{"compound": "Mg2O3V", "space_group": "C2/m, No. 12", "system": "neutral Mg_{V}, 48-atom cell", "method": "hybrid DFT (HSE06)", "largest spin moment on one atom [μB]": 2.282}
{"compound": "HfZr3S4Se4", "space_group": "P3m1", "system": "neutral Se vacancy (next to 1 Hf and 2 Zr), 36-atom cell, from the pure elements", "method": "N12", "remark": "doubtful: it includes the strain energy of another functional's geometry", "formation energy [eV]": 2.34}
{"compound": "La3Ni3Ge2", "space_group": "Cmcm", "system": "(110) surface, 7.8 Å film", "method": "hybrid DFT (HSE06)", "work function [eV]": 2.88}
{"compound": "Sc2SeSi", "space_group": "Cmcm, No. 63", "system": "(010) surface, 10.4 Å film", "method": "r2SCAN+SOC", "density of states within about 0.2 eV of the Fermi level [states/eV per atom]": 0.433}
{"compound": "SiO2", "space_group": "Pmma", "system": "neutral Si vacancy (site 2 of 2), 36-atom cell, Si-rich", "method": "MACE-MPA-0 (machine-learned potential)", "formation energy [eV]": 15.61}
{"compound": "CuIrZn6", "space_group": "Pmm2, No. 25", "system": "neutral Ir_{Zn} (site 3 of 4), 32-atom cell, from the pure elements", "method": "r2SCAN+SOC", "remark": "doubtful: it includes the strain energy of another functional's geometry", "formation energy [eV]": 0.12}
{"compound": "CaP2N4", "space_group": "Cc", "system": "Mo substituting for P (site 2 of 2), 1 in 8", "method": "DFT (LDA)", "remark": "doubtful: differences from other cells or methods may come from unequal k-meshes, smearings or other settings", "largest spin moment on one atom [μB]": 0.756}
{"compound": "BiHInRb", "space_group": "R3m, No. 160", "system": "neutral Vac_{H}, 32-atom cell, from the pure elements", "method": "hybrid DFT (HSE06)", "remark": "doubtful: it includes the strain energy of another functional's geometry", "formation energy [eV]": 0.54}
{"compound": "ordered ZnSn0.5Si0.5P2", "space_group": "I-4, No. 82", "system": "Ge_{Si}, 1 in 5", "method": "DFT-PBEsol", "calculated widest gap near the Fermi level [eV]": 1.095, "calculated gap between filled and empty levels [eV]": 1.095}
{"compound": "As4CdGeIn2", "space_group": "I-42m, No. 121", "system": "(100) surface, 9.0 Å film", "method": "DFT-PBEsol", "surface energy [J/m²]": 0.88}
{"compound": "AgSe2Y", "space_group": "P2_12_12_1, No. 19", "system": "(001) surface, 6.8 Å film", "method": "optB88-vdW", "electron affinity [eV]": 4.09}
{"compound": "S2Sb", "space_group": "C2/m, No. 12", "system": "two-dimensional (2D) nanosheet, 1 layer", "method": "HSE06+D3", "cleavage energy [J/m²]": 0.37}
{"compound": "YScCu2Ga2", "space_group": "P-3m1", "system": "(11-20) surface, 4.2 Å film", "method": "hybrid DFT (HSE06)", "work function [eV]": 3.82}
{"compound": "Hf2V3Fe", "space_group": "P63/mmc", "system": "(10-10) surface, 4.4 Å film", "method": "DFT-PBEsol", "surface energy [J/m²]": 2.59}
{"compound": "C3Cr2Ta2", "space_group": "C2/m, No. 12", "system": "(110) surface, 8.6 Å film", "method": "DFT-PBEsol", "surface energy [J/m²]": 3.55}
{"compound": "L12 Co3Ta", "space_group": "Pm-3m, No. 221", "system": "Fe_{Ta}, 1 in 8", "method": "v2-sregTM", "density of states within about 0.4 eV of the Fermi level [states/eV per atom]": 0.914, "spin polarisation near the Fermi level [%]": -42.65, "net spin moment of the cell [μB]": 20.53, "largest spin moment on one atom [μB]": 2.850}
{"compound": "Cd2HgTe3", "space_group": "Cmc2_1, No. 36", "system": "(110) surface, 13.8 Å film", "method": "TASK", "electron affinity [eV]": 3.60}
{"compound": "Si2GeSn", "space_group": "P2/m", "system": "(100) surface, 20.0 Å film, hydrogen-capped", "method": "hybrid DFT (HSE06)", "calculated smallest direct gap [eV]": 0.614}
{"compound": "ScInGaCrO6", "space_group": "R3", "method": "hybrid DFT (HSE06)", "density [g/cm³]": 5.771, "mean distance to the nearest neighbour [Å]": 1.990, "lattice constant a [Å]": 5.180, "lattice constant c [Å]": 14.02, "mean distance from In to its 6 nearest neighbours [Å]": 2.197, "mean distance from Ga to its 6 nearest neighbours [Å]": 2.011}
{"compound": "Co2Pt", "space_group": "Pnma, No. 62", "method": "hybrid DFT (HSE06)", "calculated band gap [eV]": 0.00}
{"compound": "LaCoC2", "space_group": "Cc", "system": "(010) surface, 10.8 Å film", "method": "DFT (r2SCAN)", "mean distance to the nearest neighbour [Å]": 1.820, "distance between the film's outermost nuclei [Å]": 9.228, "shortest distance between two atoms [Å]": 1.339}
{"compound": "AgBi3Te4", "space_group": "I4/mmm, No. 139", "method": "DFT (r2SCAN)", "volume [Å³ per atom]": 32.0}
{"compound": "CoNi3", "space_group": "R-3m, No. 166", "method": "DFT (r2SCAN)", "volume [Å³ per atom]": 10.6}
{"compound": "Br6CsLi2Y", "space_group": "P1, No. 1", "system": "neutral Vac_{Br} (site 4 of 6), 30-atom cell", "method": "DD-r2SCANH", "calculated widest gap near the Fermi level [eV]": 4.503, "calculated gap between filled and empty levels [eV]": 2.823, "net spin moment of the cell [μB]": 1, "largest spin moment on one atom [μB]": 0.306}
{"compound": "AuCZr2", "space_group": "Cmcm, No. 63", "system": "(001) surface, 7.0 Å film", "method": "DFT-PBEsol", "surface energy [J/m²]": 1.82}
{"compound": "Cs2PdTeSe", "space_group": "Pmc21", "method": "DFT (r2SCAN)", "hole mass (harmonic mean over directions) [m_e]": 1.997, "shear modulus (Hill average) [GPa]": 7.16, "Young's modulus (Hill average) [GPa]": 19.58, "Poisson's ratio (Hill average)": 0.368, "longitudinal speed of sound in a polycrystal [km/s]": 2.519, "transverse speed of sound in a polycrystal [km/s]": 1.151}
{"compound": "GeNTi2", "space_group": "R-3m, No. 166", "system": "(11-20) surface, 6.0 Å film", "method": "PET-OMat-S (machine-learned potential)", "surface energy [J/m²]": 1.76}
{"compound": "AlAuCu", "space_group": "Ama2, No. 40", "method": "DFT-PBEsol", "remark": "doubtful", "density of states within about 0.4 eV of the Fermi level [states/eV per atom]": 0.259}
{"compound": "YSc4AlN6", "space_group": "Cm", "system": "neutral Y-on-Sc antisite (site 2 of 4), 24-atom cell, from the pure elements", "method": "DFT-PBEsol", "formation energy [eV]": 1.05}
{"compound": "full-Heusler Pd2ScSn", "system": "Ti_{Sc}, 1 in 8", "method": "DFT (LDA)", "remark": "doubtful: it includes the strain energy of another functional's geometry", "substitution energy [eV]": 1.12}
{"compound": "distrontium cerium oxide", "space_group": "Pbam, No. 55", "method": "DFT-PBEsol", "formation energy [eV per atom]": -3.14}
{"compound": "strontium carbonate", "space_group": "Ama2, No. 40", "system": "(110) surface, 10.7 Å film", "method": "DFT (LDA)", "calculated smallest direct gap [eV]": 4.705}